Calculated properties

rev-vdW-DF2 run on CH3CH2CH2CH2 adsorbed on the Rh(111) surface finished: closest C(ads)–Rh(surf) contact = 2.10 Å, C-C bond length of the adsorbed species = 1.52 Å